DFT results

1. Cl_O defect in a-Ga-Zn-O (Ga/Zn = 5/1), O site originally coordinated by three Ga atoms at 1.84, 1.92 and 1.96 Å: DD-PBE0 (remark: a learned potential made the glass; not checked against measurements; one site in one model; one of its charges may have a lower form) (+/-) thermodynamic transition level below the conduction band edge 0.07 eV
2. interstitial O in amorphous In-Ga oxide (In:Ga = 1:1), at a site where it rests at charge 0 as a peroxide ion, with O bonded to Ga at 1.91 Å, In at 2.38 Å, and O bonded to In at 2.12 Å, In at 2.13 Å: HSE06 (relaxed in HSE06) (remark: a learned potential made the glass; not checked against measurements, and a related check on crystals missed; one site in one model) (0/-) thermodynamic transition level below the conduction band edge 0.34 eV, (-/2-) thermodynamic transition level below the conduction band edge 1.12 eV, (0/2-) thermodynamic transition level above the valence band edge 1.91 eV, (0/-) thermodynamic transition level above the valence band edge 2.30 eV, (-/2-) thermodynamic transition level above the valence band edge 1.53 eV
3. zeta-Nb2O5, hydrogen interstitial: HSE06 hybrid DFT (remark: a lower state may be missing; the host's gap is unsure; not checked against measurements) (+/0) thermodynamic transition level below the conduction band edge 0.44 eV
4. interstitial H in amorphous In-Mg-O with an In/Mg atomic ratio of 5/1, 145-atom supercell, sample 6: r2SCAN meta-GGA (remark: a learned potential made the glass; not checked against measurements; the RPA puts such levels lower in energy; the trap may ionise in a larger cell) trap depth below E_C of the (+1/-1) level, with the energetically preferred site taken for each charge -1.19 eV
5. an O vacancy in amorphous In-Si oxide (In:Si = 14:1), mean over sites: HISS (remark: a learned potential made the glass; not checked against measurements; leaves out sites that trap nothing, so probably too deep for the whole film; some of its traps are shallow in r2SCAN, and may ionise in a larger cell) (2+/0) thermodynamic transition level below the conduction band edge -0.43 eV, thermodynamic transition level ε(+2/0) measured downwards from the CBM, after any downhill hop in each charge state -0.47 eV, E_c − E_t(+2/0), both charges kept at one site -0.11 eV
6. Zn-on-B substitutional defect paired with a neighbouring H adatom in unsupported monolayer h-BN: r2SCAN+rVV10 (remark: the conduction band edge is a weakly bound state; such values missed their lab check) (+/0) thermodynamic transition level below the conduction band edge 5.71 eV, (0/-) thermodynamic transition level below the conduction band edge 1.60 eV, (-/2-) thermodynamic transition level below the conduction band edge -0.28 eV
7. N_O in a-InGaZnO4, on an O site originally bonded to Ga (1.92 Å), Zn (2.00 Å), Ga (2.11 Å), In (2.25 Å): DD-PBE0 (remark: a learned potential made the glass; not checked against measurements, and a related check on crystals missed; a single hole may be bound too weakly; one site in one model; includes a lasting rearrangement of the glass) (0/-) thermodynamic transition level below the conduction band edge 1.74 eV, (0/-) thermodynamic transition level above the valence band edge 1.62 eV
8. Cl_O defect in a-Ga-Zn-O (Ga/Zn = 1/1), at an O site with original bond lengths of 1.84 and 1.86 Å (Ga–O) and 1.94 Å (Zn–O): HSE06 hybrid DFT (remark: a learned potential made the glass; not checked against measurements; one site in one model; one of its charges may have a lower form; includes a lasting rearrangement of the glass) (+/-) thermodynamic transition level below the conduction band edge -0.26 eV
9. orthorhombic Sb2Se3 [Pnma, #62], erbium-for-antimony substitution, substitutional on Wyckoff letter c (multiplicity 4), selenium coordination number 6, mean neighbour distance 2.95 Å: DD-RSH-CAM (remark: the carriers may be the host's own; a charge may not be stable; 4f levels left out) (0/2-) thermodynamic transition level below the conduction band edge 0.04 eV
10. 3R-MoS2, nickel-for-molybdenum substitution: DD-RSH-CAM (remark: less sure for a partly filled d or f shell; this method missed its lab check) (-/2-) thermodynamic transition level below the conduction band edge 0.36 eV
11. an O vacancy in amorphous In-Ge oxide (In:Ge = 5:1), mean over 6 sites with 2 In + 1 Ge around the O site: HSE06 hybrid DFT (remark: a learned potential made the glass; not checked against measurements; the RPA puts such levels lower in energy; some of its traps are shallow in r2SCAN, and may ionise in a larger cell; leaves out sites that trap nothing; at some sites another trap is over 1 eV lower) (2+/0) thermodynamic transition level below the conduction band edge -0.25 eV, thermodynamic transition level ε(+2/0) measured downwards from the CBM, after any downhill hop in each charge state -0.21 eV, E_c − E_t(+2/0), both charges kept at one site -0.24 eV
12. oxygen interstitial in a-In2O3, site whose q = 0 relaxed structure is a peroxide, In–O distances 2.21 and 2.42 Å to one O and 2.25, 2.32 and 2.56 Å to its partner: HSE06 hybrid DFT (remark: a learned potential made the glass; not checked against measurements, and a related check on crystals missed; the RPA puts such levels lower in energy; one site in one model) (0/2-) thermodynamic transition level below the conduction band edge 0.84 eV
13. an O vacancy in amorphous In-Ga-Zn oxide (In:Ga:Zn = 2:1:2), 161-atom sample no. 6: HISS (remark: a learned potential made the glass; not checked against measurements) trap depth below E_C of the (+2/0) level, with the energetically preferred site taken for each charge -0.16 eV
14. ferroelectric LiNbO3, silicon-for-oxygen substitution: HSE06 hybrid DFT (remark: the host's gap is unsure) (4+/2+) thermodynamic transition level below the conduction band edge 0.82 eV, (2+/+) thermodynamic transition level below the conduction band edge 0.79 eV, (+/-) thermodynamic transition level below the conduction band edge 0.41 eV
15. H at an interstitial site in amorphous In-W-Zn oxide (In:W:Zn = 3:1:2 at. ratio), mean value over the sites: HISS (remark: a learned potential made the glass; not checked against measurements; single trapped electrons weren't searched, and may be lower in hybrids) (+/-) thermodynamic transition level below the conduction band edge 0.23 eV, thermodynamic transition level ε(+1/-1) measured downwards from the CBM, after any downhill hop in each charge state 0.24 eV, +1/-1 charge-state transition level measured downward from the CBM (non-hydride configurations excluded at -1) -0.03 eV
16. interstitial O in amorphous In-Zn-O with an In/Zn atomic ratio of 5/1, site where the 0 charge state forms a peroxide anion, each O coordinated to two In, at 2.12 and 2.19 Å for one O and 2.18 and 2.42 Å for the other: HSE06 (relaxed in HSE06) (remark: a learned potential made the glass; not checked against measurements, and a related check on crystals missed; one site in one model) (-/2-) thermodynamic transition level below the conduction band edge 0.94 eV, (0/2-) thermodynamic transition level above the valence band edge 1.68 eV, (-/2-) thermodynamic transition level above the valence band edge 1.10 eV
17. F on O's site in amorphous Ga-Zn oxide (Ga:Zn = 1:5), mean over sites: HSE06 hybrid DFT (remark: a learned potential made the glass; not checked against measurements; some of its traps are shallow in r2SCAN, and may ionise in a larger cell) (+/-) thermodynamic transition level below the conduction band edge -0.41 eV